First-principles data

At the r2SCAN+rVV10 level, wurtzite ZnO doped with 25% Cd on the cation sites ((0001) thin film under +1% biaxial strain, one quasirandom Zn<sub>36</sub>Cd<sub>12</sub>O<sub>48</sub> supercell, monodomain state) (remark: not checked against measurements) shows a piezoelectric constant e33 of 1.61 C/m², a piezoelectric constant e31 of -0.61 C/m², a piezoelectric constant e15 of -0.50 C/m² and a piezoelectric constant e31,f of a clamped film of -1.68 C/m².
At the RPBE//r2SCAN+rVV10 level, the reaction IiPr → C9H15N2* + H* (by C-H scission, on the surface's metal atoms; IiPr = 1,3-diisopropylimidazol-2-ylidene) on bare TiN(100) (1.16 nm² cell) (remark: not checked against measurements) shows a reaction energy (from the separated reactants to the adsorbed products) of 0.75 eV.
According to transition-state theory on optB88-vdW//r2SCAN+rVV10, the reaction O-H* + MoO2Cl2 → O-MoO2Cl* + HCl at a full inhibitor layer of (dimethylamino)trimethylsilane (bound by SiMe3(NMe2) + H* → SiC3H9* + C2H7N; 0.7 per nm²) on methylated amorphous SiO<sub>2</sub> with 2.8 Si-CH<sub>3</sub>/nm² and 1.4 OH/nm² (model of SiOCH) (A = 1.45 nm², P = 10 Pa) (remark: not checked against measurements; one patch of a glass that a learned potential made; the slab may have a lower form; with estimated vibrations) has a Arrhenius activation energy of the reaction from the adsorbed state (400 °C) of 0.99 eV, a log10 of the rate constant of the reaction from the adsorbed state in s⁻¹ (400 °C) of 5.1, a log10 of the reverse rate constant in s⁻¹ (400 °C) of 8.5, a Arrhenius activation energy of desorption of the gaseous product (400 °C) of 0.28 eV, a log10 of the rate constant of desorption of the gaseous product in s⁻¹ (400 °C) of 12.8 and a log10 of the reaction probability per collision (400 °C) of -7.7.
According to ωB97M-V//ωB97X-D3(BJ), the product complex of the gas-phase ligand exchange In(CH3)3 + AlH3 → InH(CH3)2 + AlH2(CH3) (singlet) (remark: not checked against measurements) has an enthalpy at 298 K relative to the separated reactants of -139.7 kJ/mol.
At the scalar-relativistic r2SCAN level, an isolated neutral P–Se atom pair (lowest-energy electronic solution found, head-on encounter, energy as E<sub>CM</sub>) (remark: not checked against measurements) shows a distance of closest approach (at 1000 eV) of 0.505 Å and a distance of closest approach (at 3000 eV) of 0.3321 Å.
At the PBEsol ΔSCF on r2SCAN+rVV10 geometries level, a surface Ta atom (bonded to 5 N, and to F of the adsorbate; 0.5 Å below the adsorbate-free surface's top heavy atom; one of 2 alike) beside reacted NF3 (split into N (on Ta) and 3 × F (on Ta)) on bare cubic TaN(100), distorted (coverage 0.65 per nm²) (remark: its lab check passed, but had no case like this; the thin slab distorts; the surface is metastable, as it has a lower form; the slab is probably too thin, so it may be 0.4 eV off; its calibration, in a metal, may not carry over; other products may be lower) shows a core-level Ta 4f7/2 binding energy (from the Fermi level, calibrated to one measured line) of 24.06 eV.
At the HSE06 level, a C–vacancy defect pair (CAs–VAs) in aluminum arsenide (ground-state structure at each charge state q) (remark: the pair may not be bound; not checked against measurements) shows a lowest principal value of the elastic dipole (positive if it expands the crystal) (charge -2, Fermi level at the valence band top) of -29.5 eV, a middle principal value of the elastic dipole (positive if it expands the crystal) (charge -2, Fermi level at the valence band top) of -28.0 eV and a highest principal value of the elastic dipole (positive if it expands the crystal) (charge -2, Fermi level at the valence band top) of -14.4 eV.
According to B3LYP-D4/C-PCM, the first intermediate along the pathway for aqueous In–P cleavage by HF in InP modeled as the InCl<sub>2</sub>(H<sub>2</sub>O)-PH<sub>2</sub> cluster (3 further explicit waters, etchant at 1 mol/L, a path on which the metal first binds the new group; at this point: with the bond whole and a new group other than water on the metal) has a In-P distance (bond to the leaving group) of 2.504 Å, a In-F distance (new bond) of 2.109 Å and an angle between the new bond and the bond to the leaving group of 112 degrees.
According to r2SCAN-D4//ωB97X-D3(BJ), the gas-phase reaction e + Ru(CO)<sub>4</sub>(N<sub>2</sub>) → CO⁺ + Ru(CO)<sub>3</sub>(N<sub>2</sub>) + 2e (remark: not checked against measurements) has a thermochemical threshold energy at 0 K of 15.15 eV.
According to r2SCAN+rVV10, monoclinic (P21/c) ZrO<sub>2</sub> where La and Ga occupy 3.12% and 3.12% of the cation sites and compensating vacancies occupy 1.56% of the O sites (fully relaxed Zr<sub>30</sub>LaGaO<sub>63</sub> supercell, one special quasi-random structure) has a density of 5.826 g/cm³ and an effective polar phonon frequency of 337 cm-1.
According to HSE06 on r2SCAN geometries, a Ga atom (neighbours O at 1.83, 1.84, 1.86 and 1.91 Å; nearest metal Zn at 3.05 Å; 2.6 Å from the defect) at interstitial H (charge 0; as H on metal; nearest metals Zn at 1.8 Å, Ga at 2.6 Å, Ga at 2.7 Å, Ga at 2.8 Å and Ga at 2.9 Å) in amorphous Ga-Zn-O with Ga:Zn = 1:1 (remark: a learned potential made the glass; this form is never the stable one in HSE06) has a net s spin on the atom (in its PAW sphere) of -0.002 electrons, a net p spin on the atom (in its PAW sphere) of -0.003 electrons and a net d spin on the atom (in its PAW sphere) of -0.001 electrons.
At the PBEsol ΔSCF on r2SCAN geometries level, a Ti-for-Hf substitution (TiHf) in baddeleyite-type hafnium oxide (charge 0, atom: O with 3 Hf at 2.12 to 2.20 Å and 1 Ti at 2.31 Å, 2.3 Å from the defect) (remark: such values missed their lab check) shows a core-level O 1s binding-energy shift (relative to the same site in the perfect crystal) of -0.27 eV and a core-level O 1s binding-energy shift (relative to the mean over O's sites in the perfect crystal) of -0.03 eV.
At the r2SCAN-D4//PBE0-D3(BJ) level, the gas-phase reaction RhCp(C2H4)2 → Rh(C2H4)2 + Cp (remark: not checked against measurements) shows a bond dissociation enthalpy at 298 K of 336.0 kJ/mol.
At the PBEsol with a finer k-mesh on r2SCAN+rVV10 geometries level, a polar Pca2_1 ZrO<sub>2</sub>(001) slab between the Ta faces of two TaC(111) electrodes shorted together (monodomain film of 8 cation layers, rocksalt TaC electrodes strained to the film lattice, sharp interfaces, P relative to cubic fluorite) (remark: the same calculation in r2SCAN+rVV10 missed its lab check; includes any change in the interface's bonding) shows a change in the electron barrier on polarization switching (pointing away from the electrode minus toward it) of -0.52 eV.
According to r2SCAN, an O atom (bonded to 1 In, 1 Ga and 1 Zn; 3.04 Å from the defect) at an O vacancy holding one H (charge -1; as H on metal; the missing O was bonded to 2 In, 1 Ga and 1 Zn; nearest metals In at 1.6 Å, In at 2.0 Å, Zn at 2.2 Å, Ga at 3.3 Å and Ga at 3.4 Å) in amorphous InGaZnO4 (remark: such values missed their lab check; a learned potential made the glass; metals trap two of the electrons, and in HSE06 such forms are almost never as stable as charge +1) has a quadrupole coupling C_Q of ¹⁷O of 4.12 MHz and a field-gradient asymmetry η of 0.79.
According to r2SCAN with HSE06 band edges, a Pd-for-Si substitution (PdSi) in beta-silicon nitride (No. 176) has a zero phonon line (hole capture at charge -2) of 2.99 eV, a relaxation energy (hole capture at charge -2) of 0.70 eV, a mean phonon energy (hole capture at charge -2) of 85 meV, a lower bound on the Huang Rhys factor (hole capture at charge -2) of 8.2, a classical barrier to nonradiative capture (hole capture at charge -2) of 1.87 eV and an emission width at 300 K (hole capture at charge -2) of 0.60 eV.